Simulation summary

## Zr₃P (150) surface in I4̄
DFT (r2SCAN) results
WF: 3.39 eV